[r²SCAN ΔSCF on r²SCAN+rVV10 geometries] pristine GaAs (110) facet, surface As atom (bonded to 3 Ga, and to Al of the adsorbate; 0.1 Å below the adsorbate-free surface's top heavy atom; one of 2 alike) beside the adsorbed product of the step AlMe3 → AlMe2* + Me*, surface coverage 0.74 nm⁻² (remark: its lab check passed, but had no case like this; the product may have lower forms): As 3d5/2 chemical shift referenced to the substrate's own As 3d5/2 line = -0.08 eV, initial-state contribution to the As 3d5/2 core-level shift relative to the substrate peak = -0.26 eV, final-state relaxation term in BE(As 3d5/2) − BE(substrate As 3d5/2) = 0.18 eV